Ag1 Al1 Se4 Zn2 (102) surface (I-42m) / r²SCAN / surface energy: 0.43 J/m²
Ru1 V3 Zr2 (P63/mmc) / r²SCAN (remark: the magnetic order is undecided) / largest atomic moment: 0.39 μB / magnetisation: 0.00 T / size of the spin polarisation at Fermi level: 0.00 % / lead of parallel spins over the best other order: 0.0 meV per magnetic atom
Ba3 Ca3 Mo2 N8 (P212121) / r²SCAN / volume: 18.2 Å³ per atom
Cs1 Cu1 Se3 Zr1 (011) surface (Cmcm) / r²SCAN / surface energy: 0.36 J/m²
Ga2 Pd1 Y1 (Cmcm) / r²SCAN / magnetic moment: 0.00 μB per atom
Mg4 S1 Se2 Te1 (P-4m2) / r2SCAN+rVV10 / formation energy: -1.37 eV per atom
Ge2As2Te5 (P-3m1), (0001) surface / r2SCAN+D4 / surface energy: 0.13 J/m²
Al1 Cr4 (101) surface (I4/m) / r²SCAN / surface energy: 2.44 J/m²
stannite Ag2CdGeSe4 / HSE06+D3 / calculated least direct gap: 0.96 eV / calculated band gap with spin-orbit coupling: 0.87 eV / density: 5.86 g/cm³ / energy above competing phases: 20 meV/atom
CaSc17B36 (R-3m) / r²SCAN / formation energy: -0.85 eV per atom
In1 S3 Sc1 (Cmc21) / HSE06+D3 / formation energy: -1.42 eV per atom
F2 O1 Sb4 Sr8 (I4/mmm) / DD-RSH-CAM with spin-orbit coupling / calculated excess of the least direct gap over the band gap by DD-RSH-CAM: 0.00 eV
B1 O3 P1 Sr3 (P63/mmc) / HSE / calculated band gap: 2.91 eV
O4 Rh2 Sr1 (031) surface (Pmmn) / r²SCAN / surface energy: 1.56 J/m²
C2 U1 V1 (Pnma) / r²SCAN / bulk modulus: 248 GPa
B6 Rh8 Sr3 (Fmmm) / r²SCAN / bulk modulus: 174 GPa
LaOsGe3 (I4mm) / GGA-PBEsol / volume: 19.7 Å³ per atom
As1 Bi1 Ni1 O5 (P21/c) / r2SCAN+U / density: 6.49 g/cm³ / energy above competing phases: 19 meV/atom
beta-strontium aluminate (P63), Mg_i defect / the study of a defect (r2SCAN, against HSE06's band edges) / defect's formation energy in mid-gap, under the growth that favours it: -2.02 eV / interstitial's formation energy in mid-gap, from its element: -2.42 eV
B3 Mn1 V1 (010) surface (Cmcm) / r²SCAN / adsorption energy of whole H2O in r2SCAN: -0.46 eV
O54 Ti1 Zr26 (Fm-3m), ISPIN = 1 / r²SCAN / volume: 10.9 Å³ per atom
N3 Ta1 Zr1 (Pnma) / G0W0@r2SCAN (with r2SCAN's spin-orbit coupling added) / calculated least direct gap by G0W0 with spin-orbit coupling: 0.42 eV / calculated excess of the least direct gap over the band gap by G0W0 with spin-orbit coupling: 0.00 eV
Cu1 O4 Rh2 (I41/amd), double counting: following, kelvin: 600 / r2SCAN+DMFT at 600 K with no U on the anions, paramagnetic (remark: with its metals' d counts shifted unequally) / mass enhancement by DMFT: 1.19
Ge2 Mn2 Pr1 (001) surface (I4/mmm) / r²SCAN / surface energy: 1.43 J/m²